Iridium on the silicon site in alpha-quartz SiO2 (charge 0, spin 3/2, about C1 symmetry, nucleus: O with 1 Si at 1.61 Å and 1 Ir at 1.84 Å, 1.84 Å from the atom with the most spin) was studied in r²SCAN on HSE06 geometries, where its ¹⁷O nuclear quadrupole coupling e²Qq/h equals -4.83 MHz and its N↑ − N↓ in the atom's Voronoi cell equals 0.279 electrons. Interstitial O in monoclinic HfO2 [P21/c] (charge -1, spin 1/2, about C1 symmetry, nucleus: O with 3 Hf at 2.05 to 2.10 Å, 4.44 Å from the atom with the most spin) was studied in r²SCAN on HSE06 geometries (remark: this charge is never the stable one), where its ¹⁷O nuclear quadrupole coupling e²Qq/h equals -0.69 MHz and its N↑ − N↓ in the atom's Voronoi cell equals 0.021 electrons.